Simulation summary

formula & space group & case & functional & remark & result \\
\hline
Ti2NbIn2N2 & R3m & - & r²SCAN & - & cell volume per atom 14.4 Å³/atom \\
Sc4TaC4 & C2/m & dilute O solute & r²SCAN & - & change in supercell volume on replacing one carbon atom with oxygen -4.0 Å3 \\
(110)-oriented full-Heusler Ru2HfSn surface & - & - & r2SCAN+rVV10 & - & E_surf 2.51 J/m^2 \\
monoclinic Li6ZnGeSi2Te2Se8 & No. 4 & - & r2SCAN+rVV10 & - & cell volume per atom 24.0 Å³/atom \\
palladseite (Pd17Se15) & - & (100) face & r²SCAN & - & E_surf 0.75 J/m^2 \\
NaLa2SbO6 & P21/c & (011) surface & r2SCAN+U & - & E_surf 1.03 J/m^2 \\
monoclinic Y2Be2SiO7 & No. 4 & - & r2SCAN+U, at the ground state's structure & - & estimated energy separation from the Ce³⁺ 5d state to the conduction band minimum 1.17 eV \\
monoclinic La2Sn3N6 & No. 12 & - & r²SCAN & - & net magnetic moment μ 0.00 μ_B/atom \\
triclinic K4Nb4B7AsO24 & No. 1 & - & derived from HSE06, and from the study of self-trapping (r2SCAN, with the carrier's self-interaction removed) & - & computed energy gap minus the level depth of the self-trapped hole polaron 2.15 eV \\
trigonal Na2Hf6Ga3N4 & No. 156 & - & r2SCAN+rVV10 & - & ρ 9.56 g/cm^3; decomposition energy (negative if stable) 127 meV atom⁻¹; atomization energy per atom 5.85 eV/atom; density of states at the Fermi energy 0.42 per eV per atom \\
(011)-oriented triclinic Na6MgCd8Al8P16 surface & No. 1 & - & r²SCAN & may be polar & E_surf 0.55 J/m^2 \\
(11-20)-oriented rhombohedral Cd12Zn3InNTe15 surface & No. 160 & - & r²SCAN & - & E_surf 0.27 J/m^2 \\
monoclinic sodium tetrasilicate & No. 14 & - & r2SCAN+rVV10 & - & cell volume per atom 12.6 Å³/atom \\
orthorhombic Nb5Si4 & No. 62 & - & r²SCAN & - & net magnetic moment μ 0.00 μ_B/atom \\
orthorhombic LiCa2CeSeS3 & No. 62 & - & r²SCAN & - & computed E_g^dir 1.01 eV \\
(100)-oriented orthorhombic KSrBiMoO6 surface & No. 33 & - & r²SCAN & - & E_surf 0.29 J/m^2 \\